When SnF4 [C2/c] (at 2 GPa) is calculated with mBJ (remark: doubtful), the hole eff. mass (directional harmonic avg.) is 4.707 m₀.
We ran r2SCAN+D3(BJ) on BiOF [P3m1] and found that its hole eff. mass (directional harmonic avg.) is 1.570 m₀ and its 50th-percentile optical transition energy is 6.290 eV.